Simulation summary

A15 V3Ga (Pm-3n) by PBEsol → N(E) within ~0.2 eV of EF 1.915 states/eV per atom, maximum site-projected spin moment 0.000 Bohr magnetons